CdBeSiO₄ (space group I-4)
functional: DD-RSH-CAM
calculated band gap: 6.7 eV

Hf₂TaS₃Se₃ (space group Cm)
functional: rev-vdW-DF2
calculated band gap: 0.0 eV